compound, method, remark, result
O2_Se defect in free-standing single-layer 2H-MoSe2, r2SCAN+rVV10, -, favored charge state with the Fermi energy at the gap centre 0.00 e
CH2_Se defect in free-standing single-layer 2H-WSe2, r2SCAN+rVV10, -, favored charge state with the Fermi energy at the gap centre 0.00 e
Zr on Mo's site beside a vacancy of S in free-standing monolayer 2H-MoS2, dielectric-dependent range-separated hybrid r2SCAN, -, favored charge state with the Fermi energy at the gap centre -1 e; highest stable charge state 1 e; lowest stable charge state -2 e
Y on W's site beside a vacancy of S in free-standing monolayer 2H-WS2, HSE06, a further charge may be stable; a charge is only barely stable, favored charge state with the Fermi energy at the gap centre -1 e; highest stable charge state 1 e; lowest stable charge state -2 e